Calculated properties

DFT-PBEsol gives Cu5Ir5YNa (space group Cmm2, orthorhombic) (lattice fixed to that of NaYIr5Au5) a near-Fermi-level density of states (DOS, window half-width ≈ 0.4 eV) of 0.778 states/eV per atom.

HSE06@PBE predicts that Na3As (space group Fm-3m) (-1% uniaxial strain along [110]) has a calculated smallest direct gap of 0.857 eV.

DFT-PBE gives W2Ca3O9 (space group R-3c, rhombohedral) (remark: doubtful: it includes the strain energy of another functional's geometry) a formation energy from the elements of -2.49 eV/atom.

PET-OMat-S (machine-learned potential) predicts that Sn3Se2Te (space group P-3m1, trigonal) has a compression modulus of 44 GPa.

DFT-PBEsol predicts that Fe4Os4La3B6 (space group Fmm2, orthorhombic) has a volume per atom of 12.9 Å³ per atom.

rev-vdW-DF2 gives WMoTe4 (space group C2/m, monoclinic) (ε = +3.6% along [010], all other strain components zero) a uniaxial stress σ (positive in tension) of 3.992 GPa.

GFN1-xTB (tight binding) predicts that wurtzite gallium arsenide (lattice fixed to that of AlAs) has a compression modulus of 96 GPa. As measured, unstrained GaAs (zincblende, F-43m) has a bulk modulus of 75.5 GPa (300 K).

DFT-HSE06 predicts that AlScLa2O6 (space group I4/m, tetragonal) (under biaxial strain of +2% in the (001) plane) has a calculated band-gap energy of 5.09 eV.

DFT-PBEsol predicts that CuAl (space group R-3m, rhombohedral) (uniaxial [0001] strain of +2.4%) (remark: without LO-TO splitting) has a highest Γ-point phonon frequency of 286 cm⁻¹.

DFT-PBEsol predicts that Fe2Pt3Ni3 (space group P4mm) (+2% biaxial strain in the (001) plane, other dimensions held) has a magnetic moment of 1.16 μB per atom.

DFT-HSE06 gives FeLa2LiO6 (space group R-3, rhombohedral) (under biaxial strain of +2.4% in the (0001) plane) a maximum local spin moment of 2.641 Bohr magnetons.

PBE+D3(BJ) predicts that PtSnS4 (space group C2/m, monoclinic) (uniaxial [001] strain of +1.5%) has a volume per atom of 20.9 Å³ per atom.